DFT results

Within r2SCAN, monoclinic ordered Mg1.5Zn0.5Ag3 (P2_1/m) is found to have an ω_p,mid/ω_p,max (principal values) of 0.91, a fraction of incident solar radiation absorbed by a flat surface of 17 %, a luminous transmittance in daylight (200 nm film) of 0.00 %, a localized surface plasmon resonance quality factor −ε_1/ε_2 at 555 nm of 1.13, a R at 555 nm of 69 % and a difference in reflectivity between polarization directions at a wavelength of 555 nm of 5 points.
Within r2SCAN, tetragonal CGa2Mn6 (P4/mmm) is found to have an ω_p,mid/ω_p,max (principal values) of 1, a fraction of incident solar radiation absorbed by a flat surface of 48 %, a luminous transmittance in daylight (10 nm film) of 26 %, a localized surface plasmon resonance quality factor −ε_1/ε_2 at 633 nm of 0.00, a R at 633 nm of 49 % and a difference in reflectivity between polarization directions at a wavelength of 633 nm of 11 points.
rhombohedral MgNZr2 (R-3m) was studied in r2SCAN, where its ω_p,mid/ω_p,max (principal values) equals 1, its fraction of incident solar radiation absorbed by a flat surface equals 46 %, its luminous transmittance in daylight (10 nm film) equals 25 %, its localized surface plasmon resonance quality factor −ε_1/ε_2 at 633 nm equals 0.00, its R at 633 nm equals 56 % and its difference in reflectivity between polarization directions at a wavelength of 633 nm equals 2 points.
hexagonal FeGeNb (P-62m) was studied in r2SCAN+rVV10, where its ω_p,mid/ω_p,max (principal values) equals 0.67, its fraction of incident solar radiation absorbed by a flat surface equals 44 %, its luminous transmittance in daylight (10 nm film) equals 22 %, its localized surface plasmon resonance quality factor −ε_1/ε_2 at 633 nm equals 0.00, its R at 633 nm equals 56 % and its difference in reflectivity between polarization directions at a wavelength of 633 nm equals 5 points.